Crystal	System	Functional	Remark	d33 [pm/V]	d31 [pm/V]	d32 [pm/V]	d15 [pm/V]	d24 [pm/V]	d<sub>33,f</sub> with in-plane substrate clamping, along c [pm/V]
polar orthorhombic Hf<sub>0.75</sub>Zr<sub>0.25</sub>O<sub>2</sub> with Ti substituting for 6.25% of the cations	zero stress, single Hf<sub>23</sub>Zr<sub>7</sub>Ti<sub>2</sub>O<sub>64</sub> SQS, single domain, axis 1 ∥ long axis, axis 3 ∥ P (fluorite reference)	r2SCAN	not checked against measurements	-2.1	-8.0	-2.3	-6.8	6.5	-4.44
cation–anion codoped Pca2₁ Hf<sub>0.5</sub>Zr<sub>0.5</sub>O<sub>2</sub> (La on 12.5% of cation sites, F on 6.25% of anion sites)	zero stress, single Hf<sub>14</sub>Zr<sub>14</sub>La<sub>4</sub>O<sub>60</sub>F<sub>4</sub> SQS, single domain, axis 1 ∥ long axis, axis 3 ∥ P (fluorite reference)	r2SCAN	not checked against measurements	-1.7	-5.8	-0.9	-4.1	7.9	-3.65